First-principles data

DFT-r2SCAN predicts that the ordered Ga0.2Al0.8N (1 2 0) surface (I-4, No. 82) has an ionisation energy of 5.8 eV.
r²SCAN+rVV10 gives the WONH (11-20) surface (P3m1, No. 156) an ionisation energy of 4.3 eV.
r²SCAN+rVV10 predicts that the Cs2NiTe2 (1 1 0) surface (Cmmm, No. 65) (spin-paired calculation) has an ionisation energy of 2.8 eV.
DFT-r2SCAN predicts that the (10-1) surface of LiMnPd14S16 (C2) has an ionisation energy of 5.7 eV.
DFT-r2SCAN predicts that the Sr2Ca3Si2N6 (1 1 -1) surface (C2/c, No. 15) has an ionisation energy of 2.3 eV.
DFT-r2SCAN gives the NaBaHfSbO6 (1 1 0) surface (F-43m, No. 216) an ionisation energy of 6.0 eV.
r²SCAN+rVV10 predicts that the (100) surface of Ag3TaTe4 (P-43m) has an ionisation energy of 4.5 eV.
DFT-r2SCAN predicts that the SrYMgTaO6 (1 0 0) surface (P21, No. 4) has an ionisation energy of 5.7 eV.
DFT-r2SCAN predicts that the (11-20) facet of boron nitride (BN) (R3m, No. 160) has an ionisation energy of 6.9 eV.
r²SCAN+rVV10 gives the (0001) facet of tin(IV) selenite (Sn(SeO3)2) (P-3, No. 147) an ionisation energy of 6.2 eV.
r²SCAN+rVV10 gives the CdGaAlSe4 (1 0 0) surface (I-4, No. 82) an ionisation energy of 6.2 eV.
DFT-r2SCAN gives the hexagonal lanthana (0001) surface an ionisation energy of 5.7 eV.